Simulation summary

[r²SCAN] a-In-Ga-O (cation ratio In:Ga = 3:1), O atom (bonded to 3 In and 1 Ga; 2.75 Å from the defect) at an O vacancy holding one H (charge -1; as H on metal; the missing O was bonded to 3 In and 1 Ga; nearest metals Ga at 1.3 Å, In at 1.7 Å, In at 2.6 Å, In at 2.6 Å and In at 3.7 Å) (remark: such values missed their lab check; a learned potential made the glass; metals trap two of the electrons, and in HSE06 such forms are almost never as stable as charge +1): nuclear quadrupole coupling constant C_Q of ¹⁷O = 3.35 MHz, quadrupolar asymmetry = 0.49
[ωB97M-V/C-PCM//B3LYP-D4] water-induced Si-C bond scission in the SiF₃-CH₂CH₂SiH₃ cluster model of SiC or SiCO in aqueous solution, model with 3 extra explicit waters, reacting associatively in pure water (remark: this method missed its lab check): G_rel of the reactant complex (RC) at 25 °C, with the infinitely separated reactants set to zero = 31.6 kJ mol⁻¹, G(TS1) − ΣG(isolated reactants) at 25 °C (Si–O bond formation and 2 H transfers) = 74.8 kJ mol⁻¹, Gibbs free energy of the intermediate (adduct) relative to the separated reactants at 25 °C = 45.1 kJ mol⁻¹, Gibbs energy at 25 °C of the second activated complex (Si–C bond scission and 3 hydrogen transfers) taking the separated reactants as zero = 155.0 kJ mol⁻¹, Gibbs free energy of the product complex relative to the separated reactants at 25 °C = -46.4 kJ mol⁻¹
[r²SCAN] low-density amorphous structure of InGaZnO₄ at 4.75 grams per cubic centimetre, O atom (bonded to 1 In, 1 Ga and 1 Zn; 2.84 Å from the defect) at an O vacancy (charge +2; the missing O was bonded to 2 In and 1 Ga; nearest metals In at 1.9 Å, In at 2.5 Å, Ga at 2.7 Å, Ga at 3.4 Å and In at 3.8 Å) (remark: not checked against measurements; a learned potential made the glass; without the cell's charged background, about 0.2 eV higher per unit of positive charge; with the core hole its sign may differ): initial-state O 1s binding energy relative to the average for oxygen in the defect-free film = 0.48 eV, O 1s binding energy shift in the initial-state approximation, relative to the same atom without the defect = 0.12 eV
[r²SCAN] N₂ interstitial in amorphous In-Ga oxide with a cation ratio of In:Ga = 1:5, next to a void, where at charge 0 it settles as molecular N₂, both N atoms lacking metal bonds, Fermi level at the bottom of the conduction band, N₂ gas as the reference state (remark: a learned potential made the glass; not checked against measurements; without dispersion; one site in one model): defect formation energy E^f[X^q] for q = 0 = 1.10 eV
[HSE06 on r2SCAN geometries] β-Ga₂O₃ (C2/m) with substitutional Mo_Ga at a concentration of 1.6×10²¹ cm⁻³ (4.17% of Ga sites), periodic supercell, dopant charge state q = 0, site next to 6 O, undoped r2SCAN cell parameters, SOC not included (remark: not checked against measurements): calculated mean energy of the lowest majority-spin impurity band in the gap (above the valence band edge) = 2.36 eV, calculated bottom of the lowest majority-spin impurity band in the gap (above the valence band edge) = 2.33 eV, calculated top of the lowest majority-spin impurity band in the gap (above the valence band edge) = 2.39 eV, occupied fraction of the lowest majority-spin defect band in the energy gap = 100 %, share on Mo of the lowest majority-spin impurity band in the gap = 81 %, share on Mo's neighbors of the lowest majority-spin impurity band in the gap = 10 %
[ωB97M-V//PBE0-D3(BJ)] gas-phase reaction Y(nPr)Cl2 → YCl2 + nPr (remark: not checked against measurements): enthalpy of bond dissociation at 298 K = 285.4 kJ mol⁻¹, reaction free energy at 298 K and 1 bar = 232 kJ mol⁻¹, reaction free energy at 500 K and 1 bar = 193 kJ mol⁻¹, reaction free energy at 700 K and 1 bar = 155 kJ mol⁻¹
[r2SCAN ΔSCF on r2SCAN+rVV10 geometries] bare β-Ga₂O₃ (010) surface, O atom (in C5HF6O2; bonded to C, and to Ga of the surface) of reacted hexafluoroacetylacetone (enol) (split into C5HF6O2 (on Ga and O) and H (on O)), at a coverage of 0.73/nm² (remark: its lab check passed, but had no case like this; the surface is metastable, as it has a lower form; other products may be lower): EB(O 1s) (adsorbate-free surface E_vac = 0, calibrated to one experimental line) = 537.44 eV, XPS chemical shift of O 1s from the substrate component = 1.10 eV, ΔBE_initial(O 1s) vs. substrate peak = 0.34 eV, final-state contribution to the O 1s core-level shift relative to the substrate peak = 0.76 eV
[PBEsol on HSE06 geometries] alpha-Al2O3 (R-3c), C on Al's site next to interstitial O, charge 0, spin 1/2, about C1 symmetry (remark: this charge is never the stable one): net spin magnetization summed over all Al sites = 0.00 electrons, net spin magnetization summed over all C sites = 0.06 electrons, net spin magnetization summed over all O sites = 0.94 electrons
[CCSD(T)//ωB97X-D3(BJ)] gas-phase ion-pair formation e⁻ + n-C6H14 → CH3CH2CH2CH2CH2⁺ (rearranged) + CH3⁻ + e⁻, parent molecule: hexane (remark: not checked against measurements): 0 K thermochemical threshold energy = 10.69 eV
[r2SCAN+rVV10] CoCp(CO)2 adsorbed on amorphous Si3N4 with 4.3 NH2 and 4.3 NH per nm², coverage 0.86 per nm², intact (remark: one small patch, and a learned potential made the glass; the surface is metastable, as it has a lower form): Q_Bader(adsorbate), net = -0.02 e, vacuum level shift upon adsorption = 0.02 eV
[ωB97M-V//ωB97X-D3(BJ)] gas-phase dissociation InH3(SMe2)⁺ (in loosely held pieces) → InH3 + Me2S⁺ (remark: not checked against measurements; DFT may falsely share the charge between the ion's pieces): dissociation energy (T = 0 K) = 0.94 eV
[HSE06] layer-doped Pca21 HfO₂ (Al cation fraction 6.25%, adjacent cation planes parallel to the ab plane filled in succession, charge compensated by vacancies on 1.56% of the O sublattice), stress-free Hf₃₀Al₂O₆₃ cell, monodomain, 1 = long axis, 3 = polarization direction with fluorite as the nonpolar reference (remark: not checked against measurements): elastic modulus C44 = 84 GPa, elastic modulus C55 = 66 GPa, elastic modulus C66 = 117 GPa
[r2SCAN + a Boltzmann size-effect model] Ti₅Si₃ (No. 193), (101̄1) single crystal, in-plane transport perpendicular to [1̄21̄0], fully diffuse surface scattering (p = 0) (remark: not checked against measurements; its bulk resistivity comes from a calculation that missed its lab check): 295 K resistivity of a 5 nm-thick film = 76.1 μΩ-cm, 295 K resistivity of a 10 nm-thick film = 62.2 μΩ-cm, 295 K resistivity of a 20 nm-thick film = 55.2 μΩ-cm
[r²SCAN] amorphous In-Ga-Zn oxide (In:Ga:Zn = 4:2:3), In atom (bonded to 6 O; 3.90 Å from the defect) at interstitial H (charge -1; as H on metal; nearest metals In at 1.9 Å, Ga at 2.0 Å, Ga at 2.1 Å, Ga at 2.8 Å and Zn at 3.4 Å) (remark: such values missed their lab check, which had only other elements; a learned potential made the glass; usually not the lowest form at this charge): nuclear quadrupole interaction constant C_Q(¹¹⁵In) = 138 MHz, quadrupolar asymmetry = 0.24
[r2SCAN+rVV10] freestanding (101)-oriented Hf₀.₅Zr₀.₅O₂ thin film 8 cation layers thick, cut from the ferroelectric orthorhombic Pca2_1 phase, polar c axis, layer-by-layer Hf/Zr ordering, 5 adsorbed H₂O per face per 37 Å² surface unit cell (remark: not checked against measurements): mean cation Bader charge QB in cation layer 1 from the positively polarised surface = 2.69 e, mean cation Bader charge QB in cation layer 2 from the positively polarised surface = 2.67 e, mean cation Bader charge QB in cation layer 3 from the positively polarised surface = 2.67 e, mean cation Bader charge QB in cation layer 4 from the positively polarised surface = 2.67 e, mean cation Bader charge QB in cation layer 5 from the positively polarised surface = 2.68 e, mean cation Bader charge QB in cation layer 6 from the positively polarised surface = 2.67 e
[r2SCAN on r2SCAN+rVV10 geometries] α-cristobalite SiO2(101) with 4.9 single silanols per nm², Cl atom (in Cl4Ta; bonded to Ta) of the adsorbed product of the step O-H* + TaCl5 → O-TaCl4* + HCl, coverage 0.61 per nm² (remark: the product may have lower forms): Q_Bader of Cl (ground state) = -0.47 e, Cl Bader charge (core-hole state, incl. hole charge) = 0.14 e, change in adsorbate Bader electron population from the ground state to the core-hole state (overestimates electron transfer) = 0.18